Compound & Symmetry & Case & Functional & Remark & Total magnetic moment per atom [μB per atom] \\
\hline
cubic Mn2FeSn & F-43m & (110) face, 8.4 Å thick film & HISS & - & 2.82 \\
tetragonal ScTiCo2 & P4/mmm & (110) face, 4.2 Å thick film & PBEsol+SOC & - & 0.00 \\
orthorhombic ZrTiCuAu3 & Imm2 & - & BEEF-vdW & - & 0.14 \\
monoclinic VPt4S3Se7 & Cm & 2D slab, 2L & HSE06+D3(BJ) & - & 0.07 \\
monoclinic CsMoO3 & P2_1/m & (001) face, 14.2 Å thick film & BLYP & - & 0.20 \\
tetragonal Cr5Rh & P4/mmm & (110) face, 8.0 Å thick film & PBEsol & doubtful & 0.35 \\
FeCo3Pd3 & Imm2 & (100) surface, 4.0 Å film & r²SCAN & - & 1.48 \\
triclinic BaSr2CrF8 & P-1 & (110) face, 10.6 Å thick film & MS1 & - & 0.33 \\